Computed values

NdAlO$_3$ in its perovskite form, unstressed R$\bar{3}$c structure, pseudo-cubic axes ordered a ≤ b ≤ c; r2SCAN+rVV10 (remark: this method missed its lab check; functionals give different space groups); ω$_{soft}$ (E ∥ a): 158 cm⁻¹; soft-mode wavenumber along b: 158 cm⁻¹; frequency of the soft mode polarized along c: 158 cm⁻¹; relative weight of the soft mode in the phonon part of the permittivity (E ∥ a): 0.38; soft-mode fraction of the ionic dielectric constant along b: 0.37; fraction of the c-axis ionic permittivity due to the soft mode: 0.37
Ru(cymene)(chd) adsorbed on Ru(10-15) precovered with 5.9 O per nm², 1.69 nm² cell, chd: 1,3-cyclohexadiene, cymene: p-cymene; rev-vdW-DF2 (remark: the layer rearranges into a higher form than its reference, and a lower one may exist; an adsorbed state may be short-lived; it may split as it lands; the search may have missed a lower arrangement of the layer); net charge of the adsorbed species by Bader analysis: -0.14 e; Δφ on adsorption: -1.36 eV; ω$_{max}$ of the adsorbate (harmonic): 3072 cm⁻¹
gaseous TiOBr2, name: dibromooxotitanium; binary-encounter-Bethe (BEB) theory on Hartree-Fock orbitals with an ωB97M-V threshold (remark: not checked against measurements; Hartree-Fock's electronic state may differ from DFT's); Maxwellian-averaged ionization rate coefficient at an electron temperature of 2 eV: 2.3e-16 m³/s; Maxwellian-averaged ionization rate coefficient at an electron temperature of 3 eV: 2.2e-15 m³/s; Maxwellian-averaged ionization rate coefficient at an electron temperature of 5 eV: 1.6e-14 m³/s; Maxwellian-averaged ionization rate coefficient at an electron temperature of 10 eV: 8.5e-14 m³/s
HCl + Si(OH)$_3$(OSiF$_3$) reaction yielding SiF$_3$Cl + Si(OH)$_4$ in water, in pure water, 1 M undissociated molecules, continuum solvation only; LC-ωPBE-D3(BJ)/SMD//B3LYP-D4 (remark: checked against only a few measurements); ΔG at 25 °C: 31.6 kJ/mol
monoclinic HfO$_2$, space group P21/c, with Ti substituted on 6.25% of the cation sublattice, epitaxial constraint: polar phase (111), biaxial strain +1%, orientation of lowest energy for this phase, 1 SQS, Hf$_{30}$Ti$_2$O$_{64}$; r2SCAN (remark: not checked against measurements; the monoclinic phase is strongly distorted); minimum pseudocubic lattice parameter: 5.051 Å; length of the middle pseudocubic axis: 5.169 Å; longest pseudocubic lattice parameter: 5.429 Å
gas-phase silylation TiCpCl3 + SiH4 → Ti(SiH3)CpCl2 + HCl; r2SCAN-D4//ωB97X-D3(BJ) (remark: not checked against measurements); reaction enthalpy ΔH$_r$ (298 K): 148.8 kJ/mol
an isolated pair of neutral La and Ta atoms, lowest electronic state found; scalar-relativistic r2SCAN; energy of the highest occupied orbital at an internuclear distance of 0.9 Å: -4.33 eV; energy of the highest occupied orbital at an internuclear distance of 1 Å: -4.06 eV; energy of the highest occupied orbital at an internuclear distance of 1.1 Å: -4.04 eV; energy of the highest occupied orbital at an internuclear distance of 1.2 Å: -3.82 eV; energy of the highest occupied orbital at an internuclear distance of 1.3 Å: -3.94 eV; energy of the highest occupied orbital at an internuclear distance of 1.4 Å: -3.49 eV
tetragonal (P42/nmc) HfO2 with Si on 6.25% of the cation sites, clamped to the polar phase's (111) plane at -1% biaxial strain, in its own lowest orientation, one quasi-random Hf30Si2O64 cell; r2SCAN+rVV10 (remark: the tetragonal cell is distorted, and is tetragonal only on average); Bader charge of Si (average): 3.31 e; Bader charge of Hf (average): 2.73 e; Bader charge of O (average): -1.39 e